alpha-strontium metasilicate, Sr-site Sc (site 1 of 2), 1 out of 6
functional: r2SCANh
theoretical widest band gap in the vicinity of the Fermi level: 5.266 eV
theoretical HOMO-LUMO gap: 0.881 eV
total magnetization of the cell: 1 Bohr magnetons
maximum atom-resolved spin moment: 0.620 Bohr magnetons